At the r2SCAN+rVV10 level, the bare Si(100)-p(2×2) buckled-dimer surface (1.18 nm^2 surface supercell) shows a highest occupied level of the slab's upper half (relative to vacuum) of -5.34 eV and a lowest unoccupied level of the slab's upper half (relative to vacuum) of -4.99 eV.

According to r2SCAN+rVV10, initially bare MgO(100), after adsorbing 11.4 HF per nm² (1.41 nm² cell) (remark: a rebuilt layer, which a real surface needn't reach) has a highest occupied level of the slab's upper half (relative to vacuum) of -6.00 eV and a lowest unoccupied level of the slab's upper half (relative to vacuum) of -1.03 eV.

According to r2SCAN+rVV10, a rearranged variant of OH/a-Al2O3 after 1.8 Cl-for-OH substitutions per nm² (1.11 nm^2 surface supercell) (remark: a rebuilt layer, which a real surface needn't reach; one patch of a glass that a learned potential made) has a highest occupied level of the slab's upper half (relative to vacuum) of -7.32 eV and a lowest unoccupied level of the slab's upper half (relative to vacuum) of -2.35 eV.

According to r2SCAN+rVV10, initially bare β-Si3N4(10-10), after replacing 2.3 N per nm² by 3 F each (1.32 nm² cell) (remark: a rebuilt layer, which a real surface needn't reach) has a highest occupied level of the slab's upper half (relative to vacuum) of -7.39 eV and a lowest unoccupied level of the slab's upper half (relative to vacuum) of -2.94 eV.

According to r2SCAN+rVV10, the surface of amorphous InGaZnO4, initially clean, with HCl adsorbed at an areal density of 12.0 nm⁻² (1.16 nm^2 surface supercell) (remark: a rebuilt layer, which a real surface needn't reach; one patch of a glass that a learned potential made) has a highest occupied level of the slab's upper half (relative to vacuum) of -7.91 eV and a lowest unoccupied level of the slab's upper half (relative to vacuum) of -4.67 eV.

According to HSE06//r2SCAN+rVV10, the AlN(0001) surface with 3/4 ML NH2 and 1/4 ML NH3 atop Al, after substitution of F for 1.0 NH2 per nm² (1.00 nm^2 surface supercell) (remark: the polar slab has an unscreened field) has a highest occupied level of the slab's upper half (relative to vacuum) of -6.06 eV and a lowest unoccupied level of the slab's upper half (relative to vacuum) of -0.93 eV.

At the HSE06//r2SCAN+rVV10 level, a hydroxylated β-Ga2O3(010) slab with initial terminal and bridging OH densities of 5.8 and 5.8 nm⁻², respectively, and Br in place of 11.6 OH per nm² (1.37 nm^2 surface supercell) (remark: a rebuilt layer, which a real surface needn't reach) shows a highest occupied level of the slab's upper half (relative to vacuum) of -8.18 eV and a lowest unoccupied level of the slab's upper half (relative to vacuum) of -4.66 eV.

According to r2SCAN+rVV10, the (0001) surface of GaN, three quarters of its topmost gallium atoms capped by OH and the remainder by H2O, following adsorption of 3.8 HCl per square nanometer (1.05 nm^2 surface supercell) (remark: a rebuilt layer, which a real surface needn't reach; the polar slab has an unscreened field; the starting surface has a lower form) has a highest occupied level of the slab's upper half (relative to vacuum) of -7.91 eV and a lowest unoccupied level of the slab's upper half (relative to vacuum) of -4.54 eV.

According to HSE06//r2SCAN+rVV10, the surface of amorphous HfO2, initially clean, with HCl adsorbed at an areal density of 7.5 nm⁻² (1.20 nm^2 surface supercell) (remark: a rebuilt layer, which a real surface needn't reach; one patch of a glass that a learned potential made) has a highest occupied level of the slab's upper half (relative to vacuum) of -7.46 eV and a lowest unoccupied level of the slab's upper half (relative to vacuum) of -2.96 eV.

According to r2SCAN+rVV10, hydroxylated α-cristobalite SiO2(101) with 4.9 single silanols per nm² (1.63 nm^2 surface supercell) has a highest occupied level of the slab's upper half (relative to vacuum) of -8.31 eV and a lowest unoccupied level of the slab's upper half (relative to vacuum) of -1.58 eV.

At the HSE06//r2SCAN+rVV10 level, SnO2(110) (rutile, fluorinated, terminal F: 4.7 nm⁻², bridging F: 4.7 nm⁻²) (1.29 nm^2 surface supercell) (remark: sensitive to the slab's thickness) shows a highest occupied level of the slab's upper half (relative to vacuum) of -10.94 eV and a lowest unoccupied level of the slab's upper half (relative to vacuum) of -7.65 eV.

According to r2SCAN+rVV10, Si0.5Ge0.5(100)-(2×1) with one Cl per dimer atom, after substituting F for 1.6 Cl per nm² (1.23 nm^2 surface supercell) (remark: one random arrangement of the alloy; this method missed its lab check on level shifts) has a highest occupied level of the slab's upper half (relative to vacuum) of -6.43 eV and a lowest unoccupied level of the slab's upper half (relative to vacuum) of -5.17 eV.

According to r2SCAN+rVV10, initially bare Ge(100), with buckled dimers (p(2×2)), after adsorbing 1.6 HBr per nm² (1.28 nm² cell) (remark: this method missed its lab check on level shifts) has a highest occupied level of the slab's upper half (relative to vacuum) of -5.45 eV and a lowest unoccupied level of the slab's upper half (relative to vacuum) of -4.72 eV.

At the HSE06//r2SCAN+rVV10 level, 4H-SiC(0001), with one H on each top Si atom, after replacing 12.2 H per nm² by F (0.98 nm² cell) (remark: a rebuilt layer, which a real surface needn't reach; on the hexagonally stacked one of this polytype's two terraces; r2SCAN+rVV10 missed its lab check on level shifts) shows a highest occupied level of the slab's upper half (relative to vacuum) of -9.31 eV and a lowest unoccupied level of the slab's upper half (relative to vacuum) of -5.89 eV.

At the r2SCAN+rVV10 level, the originally bare (10-10) face of wurtzite-type ZnO after uptake of 6.0 HCl molecules per square nanometer (1.34 nm^2 surface supercell) shows a highest occupied level of the slab's upper half (relative to vacuum) of -7.70 eV and a lowest unoccupied level of the slab's upper half (relative to vacuum) of -5.98 eV.

At the r2SCAN+rVV10 level, hydroxylated anatase TiO2(001) (4.7 nm⁻² terminal OH) with 4.7 nm⁻² adsorbed HCl (1.28 nm^2 surface supercell) shows a highest occupied level of the slab's upper half (relative to vacuum) of -8.21 eV and a lowest unoccupied level of the slab's upper half (relative to vacuum) of -5.78 eV.

According to HSE06//r2SCAN+rVV10, bare InP(110) (1.47 nm² cell) has a highest occupied level of the slab's upper half (relative to vacuum) of -5.60 eV and a lowest unoccupied level of the slab's upper half (relative to vacuum) of -3.83 eV.